HSE06 hybrid DFT run on CaMgSn2O6 [No. 146] finished: energy of mixing ΔE_mix (reference states: CaSnO3 and MgSnO3, both in space group R-3) = 16.24 meV atom⁻¹